Computed values

Formula, Case, Functional, Remark, Result
rutile TiO2 supercell (8 formula units) with 4 Hf substituting for Ti, "one quasirandom arrangement, zero-stress geometry, space group Cm (No. 8), ideal rutile axis convention a ≤ b, one domain, strain clamped, 0 K", GGA-PBEsol, "the same calculation in r2SCAN+rVV10 missed its lab check; the cell is polar, so this may be a frozen ferroelectric's response; undoped rutile TiO2 comes out much too soft", "large-signal permittivity along c over ±1 MV/cm 117; ΔP_c at 1 MV/cm (E ∥ c, stiffer sense) 9.23 μC cm⁻²; stored energy density at 1 MV/cm along c (stiffer field polarity) 4.37 J/cm³; polarization change ΔP from 0 to 1 MV/cm along the softer of the ±c directions 11.33 μC cm⁻²; c-axis energy storage density (ESD) at 1 MV/cm for the softer polarity 5.67 J/cm³"
SrTiO3 perovskite, "(111) film clamped to the lattice of SrMoO3, space group Cc, pseudocubic axes a ≤ b ≤ c, single domain at 0 K and fixed strain", GGA-PBEsol, "the same calculation in r2SCAN+rVV10 missed its lab check; functionals give different space groups; seems to include a switch that may be irreversible; the cell is polar, so this may be a frozen ferroelectric's response; omits the quantum motion that keeps real SrTiO3 non-polar", large-signal out-of-plane permittivity over ±1 MV/cm 389; induced polarization along the film normal at E = 1 MV/cm (stiffer bias polarity) 27.23 μC cm⁻²; out-of-plane energy storage density at 1 MV/cm (stiffer polarity) 8.77 J/cm³
Ruddlesden-Popper Sr3Ti2O7 with 1 La for Sr and 1 Na for Sr in 2 formula units, "lowest arrangement found, stress-free, space group P1, the ideal Ruddlesden-Popper cell's axes a ≤ b, single domain at 0 K and fixed strain", GGA-PBEsol, "the same calculation in r2SCAN+rVV10 missed its lab check; the cell is polar, so this may be a frozen ferroelectric's response", "effective dielectric constant along the a axis over a ±1 MV/cm field range 125; field-induced polarization along a at 1 MV/cm (stiffer sense) 9.69 μC cm⁻²; energy-storage density W at E = 1 MV/cm (E ∥ a, stiffer sense) 4.55 J/cm³; induced polarization along the a axis at 1 MV/cm for the softer field polarity 12.18 μC cm⁻²; energy stored per unit volume at 1 MV/cm along a, in the more easily polarised sense 6.03 J/cm³"
rutile TiO2 supercell (8 formula units) with 1 Hf substituting for Ti, "(110) film clamped to the lattice of RuO2, space group P1, the ideal rutile cell's axes a ≤ b, single domain at 0 K and fixed strain", GGA-PBEsol, "the same calculation in r2SCAN+rVV10 missed its lab check; functionals disagree on how polar it is; for one orientation of the dopants; seems to include a switch that may be irreversible; the cell is polar, so this may be a frozen ferroelectric's response; undoped rutile TiO2 comes out much too soft", large-signal out-of-plane permittivity over ±1 MV/cm 336; induced polarization along the film normal at E = 1 MV/cm (stiffer bias polarity) 24.79 μC cm⁻²; out-of-plane energy storage density at 1 MV/cm (stiffer polarity) 7.74 J/cm³
"TiO2:Al (rutile, 2 Al_Ti + 1 V_O in 16 f.u.)", "fully strained single-domain (100) epilayer on RuO2, lowest-energy configuration sampled, SG P1, axes as in ideal rutile, at 0 K and constant strain", DFT-LDA, "the same calculation in r2SCAN+rVV10 missed its lab check; the rutile cell can't hold a distortion that may lower it; the cell is polar, so this may be a frozen ferroelectric's response; undoped rutile TiO2 comes out much too soft", large-signal out-of-plane permittivity over ±1 MV/cm 69.3; induced polarization along the film normal at E = 1 MV/cm (stiffer bias polarity) 5.90 μC cm⁻²; out-of-plane energy storage density at 1 MV/cm (stiffer polarity) 2.89 J/cm³
rock-salt MgO with 2 Be for Mg in 16 formula units, "one quasi-random cell, stress-free, space group Cm, pseudocubic axes a ≤ b ≤ c, single domain at 0 K and fixed strain", r2SCAN+rVV10 with PBEsol's Born charges and ε∞, "not checked against measurements; r2SCAN+rVV10 misses the rise in permittivity seen in real (Be,Mg)O films", large-signal permittivity along c over ±1 MV/cm 10.2; induced polarization along c at 1 MV/cm 0.82 μC cm⁻²; volumetric capacitive energy density at 1 MV cm⁻¹ along c 0.41 J/cm³
PbHfO3 perovskite, "monodomain R3c crystal, stress-free lattice, a ≤ b ≤ c in the pseudocubic frame, fixed-strain values at 0 K", GGA-PBEsol, "not checked against measurements; the cell is polar, so this may be a frozen ferroelectric's response", "large-signal permittivity along c over ±1 MV/cm 82.1; ΔP_c at 1 MV/cm (E ∥ c, stiffer sense) 5.74 μC cm⁻²; stored energy density at 1 MV/cm along c (stiffer field polarity) 2.72 J/cm³; polarization change ΔP from 0 to 1 MV/cm along the softer of the ±c directions 8.63 μC cm⁻²; c-axis energy storage density (ESD) at 1 MV/cm for the softer polarity 4.75 J/cm³"
SrTiO3 perovskite, "monodomain R3c crystal, stress-free lattice, a ≤ b ≤ c in the pseudocubic frame, fixed-strain values at 0 K", GGA-PBEsol, "the same calculation in r2SCAN+rVV10 missed its lab check; functionals disagree on whether it's polar; the soft mode is very sensitive to the pseudopotentials; seems to include a switch that may be irreversible; the cell is polar, so this may be a frozen ferroelectric's response; its symmetry isn't settled; omits the quantum motion that keeps real SrTiO3 non-polar", "large-signal permittivity along c over ±1 MV/cm 267; ΔP_c at 1 MV/cm (E ∥ c, stiffer sense) 10.73 μC cm⁻²; stored energy density at 1 MV/cm along c (stiffer field polarity) 4.30 J/cm³; polarization change ΔP from 0 to 1 MV/cm along the softer of the ±c directions 36.39 μC cm⁻²; c-axis energy storage density (ESD) at 1 MV/cm for the softer polarity 5.44 J/cm³"
rutile-phase TiO2 doped substitutionally with 2 In in place of Ti and interstitially with 2 H per 8 formula units, "lowest arrangement found, stress-free, space group Ima2, the ideal rutile cell's axes a ≤ b, single domain at 0 K and fixed strain", r2SCAN+rVV10 with PBEsol's Born charges and ε∞, this method missed its lab check; undoped rutile TiO2 comes out much too soft, large-signal permittivity along c over ±1 MV/cm 41.9; induced polarization along c at 1 MV/cm 3.62 μC cm⁻²; volumetric capacitive energy density at 1 MV cm⁻¹ along c 1.80 J/cm³
rutile TiO2, "(100) film clamped to the lattice of SnO2, space group Pnn2, the ideal rutile cell's axes, single domain at 0 K and fixed strain", GGA-PBEsol, "the same calculation in r2SCAN+rVV10 missed its lab check; the cell is polar, so this may be a frozen ferroelectric's response; undoped rutile TiO2 comes out much too soft", large-signal out-of-plane permittivity over ±1 MV/cm 44.1; electric-field-induced polarisation normal to the film plane at 1 MV/cm 3.82 μC cm⁻²; energy stored per unit volume at a through-thickness field of 1 MV/cm 1.91 J/cm³
rutile TiO2 supercell (8 formula units) with 1 Hf substituting for Ti, "fully strained epitaxial (101) film on MoO2, P1 phase, ideal rutile axes, monodomain, T = 0 K, fixed strain", r2SCAN+rVV10 with PBEsol's Born charges and ε∞, "this method missed its lab check; for one orientation of the dopants; the cell is polar, so this may be a frozen ferroelectric's response; undoped rutile TiO2 comes out much too soft", large-signal out-of-plane permittivity over ±1 MV/cm 154; induced polarization along the film normal at E = 1 MV/cm (stiffer bias polarity) 12.41 μC cm⁻²; out-of-plane energy storage density at 1 MV/cm (stiffer polarity) 6.04 J/cm³
perovskite CaZrO3, "(001) film at +2% biaxial strain, space group P21/m, pseudocubic axes a ≤ b, single domain at 0 K and fixed strain", GGA-PBEsol, not checked against measurements, large-signal out-of-plane permittivity over ±1 MV/cm 28.7; electric-field-induced polarisation normal to the film plane at 1 MV/cm 2.45 μC cm⁻²; energy stored per unit volume at a through-thickness field of 1 MV/cm 1.22 J/cm³
GdScO3 perovskite, "single-domain P21/m film, (001) orientation, biaxial strain of -1%, a ≤ b in pseudocubic notation, fixed cell at 0 K", r2SCAN+rVV10 with PBEsol's Born charges and ε∞, not checked against measurements, large-signal out-of-plane permittivity over ±1 MV/cm 24.5; electric-field-induced polarisation normal to the film plane at 1 MV/cm 2.08 μC cm⁻²; energy stored per unit volume at a through-thickness field of 1 MV/cm 1.04 J/cm³
rutile TiO2 with 1 Hf for Ti in 8 formula units, "(110) film clamped to the lattice of SnO2, space group Cm, the ideal rutile cell's axes a ≤ b, single domain at 0 K and fixed strain", DFT-LDA, "the same calculation in r2SCAN+rVV10 missed its lab check; functionals give different space groups; for one orientation of the dopants; the cell is polar, so this may be a frozen ferroelectric's response; undoped rutile TiO2 comes out much too soft", large-signal out-of-plane permittivity over ±1 MV/cm 73.2; electric-field-induced polarisation normal to the film plane at 1 MV/cm 6.39 μC cm⁻²; energy stored per unit volume at a through-thickness field of 1 MV/cm 2.97 J/cm³
perovskite-type CaTiO3 in which lanthanum replaces 3 of the calcium atoms and aluminum replaces 3 of the titanium atoms in 8 formula units, "single stress-free SQS, space group P1, pseudocubic axes a ≤ b ≤ c, single-domain response at 0 K and constant strain", DFT-LDA, "the same calculation in r2SCAN+rVV10 missed its lab check; the perovskite cell's tilts and polarity may come from its cation order; the cell is polar, so this may be a frozen ferroelectric's response; r2SCAN+rVV10 overestimates undoped CaTiO3's permittivity", "effective dielectric constant along the a axis over a ±1 MV/cm field range 58.3; field-induced polarization along a at 1 MV/cm (stiffer sense) 5.06 μC cm⁻²; energy-storage density W at E = 1 MV/cm (E ∥ a, stiffer sense) 2.48 J/cm³; induced polarization along the a axis at 1 MV/cm for the softer field polarity 5.10 μC cm⁻²; energy stored per unit volume at 1 MV/cm along a, in the more easily polarised sense 2.49 J/cm³"
anatase TiO2:Zr (1 Zr_Ti per 16 f.u.), "stress-free, space group P-4m2, the ideal anatase cell's axes a ≤ b, single domain at 0 K and fixed strain", r2SCAN+rVV10 with PBEsol's Born charges and ε∞, this method missed its lab check, b-axis large-signal dielectric constant κ for a ±1 MV/cm field swing 62.5; electric-field-induced polarisation in the b direction under 1 MV/cm 5.44 μC cm⁻²; energy storage density at 1 MV/cm along b 2.70 J/cm³